the P4/nmm BiOBr(001)/C2/c Y$_{2}$MoO$_{6}$(100) heterointerface was studied in r2SCAN+rVV10 with HSE06 band edges, where its valence-band offset (BiOBr minus Y$_{2}$MoO$_{6}$) equals -1.19 eV.
Within r2SCAN+rVV10 with HSE06 band edges, the R-3c Al$_{2}$O$_{3}$(01-12)/P4$_{1}$2$_{1}$2 TeO$_{2}$(100) heterointerface is found to have a valence-band offset (Al$_{2}$O$_{3}$ minus TeO$_{2}$) of -1.09 eV and a conduction-band offset (Al$_{2}$O$_{3}$ minus TeO$_{2}$) of 2.98 eV.